{"compound": "K₂SmMoO₈P", "space_group": "Ibca", "method": "HSE06", "remark": "4f levels left out", "calculated E_g^dir [eV]": 5.56}
{"compound": "Rh₃Ni₂Ca₂B₄", "space_group": "Fmmm", "method": "r2SCAN", "average volume per atom [Å³ per atom]": 13.0}
{"compound": "Au₅PdCa₈", "space_group": "I4̄", "method": "r2SCAN", "resistivity × MFP, worst axis [×10⁻¹⁶ Ω m²]": 26.0}
{"compound": "NiLaIO₆", "space_group": "P312", "method": "r2SCAN", "CBM effective mass [m_0]": 0.98}
{"compound": "RhVB₃", "space_group": "Cmcm", "method": "r2SCAN", "formation enthalpy [eV/atom]": -0.59}
{"compound": "LiK₂AsO₄", "space_group": "C2/m", "method": "r2SCAN", "electron eff. mass (18° off the (100) normal) [m_0]": 0.49, "conduction-band effective mass along b [m_0]": 0.53, "electron effective mass at 18° from the c axis [m_0]": 0.54}
{"compound": "NaBr·2H₂O", "space_group": "P2₁/c", "method": "r2SCAN+rVV10", "pressure derivative of the band gap [meV/GPa]": 155, "calculated band gap volume deformation potential [eV]": -3.07, "calculated a_V (lowest direct gap) [eV]": -3.07, "bulk modulus of elasticity [GPa]": 19.8}
{"compound": "ordered Ba₀.₅Ca₀.₅RhIn₂", "space_group": "Amm2", "method": "r2SCAN", "absolute value of eQV_zz/h at the calcium nucleus [MHz]": 3.14, "highest NQR transition frequency for Ca [MHz]": 0.632}
{"compound": "AgCoLa₂", "space_group": "Amm2", "method": "r2SCAN", "nearest-neighbour bond length d(Co–Ag) [Å]": 2.96, "nearest-neighbour bond length d(La–Co) [Å]": 3.05, "nearest-neighbour bond length d(La–Ag) [Å]": 3.07}
{"compound": "C₁₄H₁₀N₂O₅Zn", "space_group": "P2/c", "method": "r2SCAN+rVV10", "formation enthalpy [eV/atom]": -0.33}
{"compound": "Cd₂GeP₄", "space_group": "Pnma", "method": "r2SCAN shifted to the HSE06 gap", "calculated absorption onset energy minus bandgap [eV]": 0.38, "photon energy hν at the 10 per micron onset of direct absorption [eV]": 2.34, "α_dir(589 nm) [per μm]": 7.3, "maximum theoretical PV efficiency for a 0.5-micrometer-thick absorber (direct absorption only) [%]": 21.2}
{"compound": "K₃Rh(C₂O₄)₂Cl₂·4H₂O", "space_group": "C2/m", "method": "r2SCAN", "average volume per atom [Å³ per atom]": 12.7}
{"compound": "Ni₈LaP₂", "space_group": "C2/m", "method": "r2SCAN", "resistivity × MFP, worst axis [×10⁻¹⁶ Ω m²]": 21.0}
{"compound": "LaPtAu", "space_group": "Imm2", "method": "r2SCAN", "ω_p [eV]": 3.66, "RMS Fermi velocity [×10⁵ m/s]": 4.74, "product of electrical resistivity ρ and carrier mean free path λ [×10⁻¹⁶ Ω m²]": 19.0, "minimum plasma frequency [eV]": 3.36, "Drude plasma energy (maximum over directions) [eV]": 3.95, "ρ × λ (best axis) [×10⁻¹⁶ Ω m²]": 15.9}
{"compound": "Cu₄PaSi₃", "space_group": "P4/mmm", "method": "r2SCAN", "DOS(E_F) (with SOC) [per eV per atom]": 0.48}
{"compound": "Na₂GeOsO₆", "space_group": "P1", "method": "r2SCAN", "average volume per atom [Å³ per atom]": 11.9}
{"compound": "PtIrLa₂C", "space_group": "P4/mmm", "method": "r2SCAN", "DOS(E_F) (with SOC) [per eV per atom]": 0.40, "SOC-corrected cohesive energy [eV/atom]": 6.12}
{"compound": "ordered Mg₀.₇₅Cd₀.₂₅O", "space_group": "Pmn2₁", "method": "r2SCAN shifted to the HSE06 gap", "refractive index n along [100] at λ = 589 nm": 1.79, "refractive index along the b axis at 589 nm": 1.79, "c-axis refractive index at 589 nm": 1.81}
{"compound": "Au₃Y₄Ge", "space_group": "Pmm2", "method": "r2SCAN", "DOS(E_F) (with SOC) [per eV per atom]": 0.57}
{"compound": "AlGa₂Ca₆", "space_group": "Immm", "method": "r2SCAN", "average volume per atom [Å³ per atom]": 31.0}
{"compound": "Ga₂Cu₅Mg", "space_group": "P4/mmm", "method": "r2SCAN", "unscreened intraband plasma energy [eV]": 8.12, "minimum Drude plasma frequency over polarization directions [eV]": 7.73, "lowest plasmon excitation energy [eV]": 14.16, "localized surface plasmon resonance quality factor −ε_1/ε_2 at 633 nm": 0.49, "solar absorptance of an opaque sample [%]": 26, "luminous transmittance of a 10 nm thick film [%]": 40}
{"compound": "KAs₂Se₄", "space_group": "P1̄", "method": "r2SCAN+rVV10", "average K Bader charge [e]": 0.82, "average As Bader charge [e]": 0.58, "average Se Bader charge [e]": -0.50}
{"compound": "Sn₂Ga₃CuCa₃", "space_group": "P6̄2m", "method": "r2SCAN", "unscreened intraband plasma energy [eV]": 3.44, "minimum Drude plasma frequency over polarization directions [eV]": 3.25, "lowest plasmon excitation energy [eV]": 13.39, "localized surface plasmon resonance quality factor −ε_1/ε_2 at 633 nm": 0.34, "solar absorptance of an opaque sample [%]": 39, "luminous transmittance of a 10 nm thick film [%]": 18}
{"compound": "V₂AgO₆H", "space_group": "C2/c", "method": "r2SCAN", "principal EFG component V_zz at the Ag site [×10²¹ V/m²]": -4.25, "electric field gradient asymmetry η at the silver nucleus": 0.89, "principal EFG component V_zz at the V site [×10²¹ V/m²]": -3.72, "electric field gradient asymmetry η at the vanadium nucleus": 0.35, "absolute value of eQV_zz/h at the vanadium nucleus [MHz]": 4.67, "highest NQR transition frequency for V [MHz]": 0.989}
{"compound": "Sn₄Pt₄La₃", "space_group": "Immm", "method": "r2SCAN", "DOS(E_F) (with SOC) [per eV per atom]": 0.58}
{"compound": "Ga₃PdY", "space_group": "Pnma", "method": "r2SCAN", "per-atom electron population of the occupied Ga(4p) states": 2.1, "Ga 4p-band center vs. E_F (occupied states) [eV]": -3.21}
{"compound": "InMn₄Hf", "space_group": "F4̄3m", "method": "r2SCAN", "DOS(E_F) (with SOC) [per eV per atom]": 0.76}
{"compound": "CoMoTiHf", "space_group": "P4mm", "method": "r2SCAN", "elastic modulus c11 [GPa]": 235, "elastic modulus c12 [GPa]": 139, "elastic modulus c13 [GPa]": 102, "elastic modulus c33 [GPa]": 277, "elastic modulus c44 [GPa]": 54.4, "elastic modulus c66 [GPa]": 65.1}
{"compound": "InCu₃Mg₂", "space_group": "P6₃/mmc", "method": "r2SCAN", "CIE L*": 88, "a* coordinate in CIELAB color space": -3, "CIELAB yellow-blue coordinate b*": 4, "chroma in the CIE L*a*b* colour space": 5}
{"compound": "Fr₄PoS", "space_group": "P4/mmm", "method": "HSE06", "calculated E_g^dir [eV]": 1.84, "calculated SOC-corrected band gap [eV]": 1.42, "calculated smallest same-k valence-to-conduction gap with SOC [eV]": 1.42}
{"compound": "GaPd₉V₂", "space_group": "P4/mmm", "method": "r2SCAN with spin–orbit coupling", "magnetic anisotropy constant K [MJ/m³]": -0.15, "MAE [meV per magnetic atom]": -0.083}
{"compound": "Al₉Rh₂Ba", "space_group": "P6/mmm", "method": "r2SCAN", "CIE L*": 82, "a* coordinate in CIELAB color space": -1, "CIELAB yellow-blue coordinate b*": 1, "chroma in the CIE L*a*b* colour space": 2}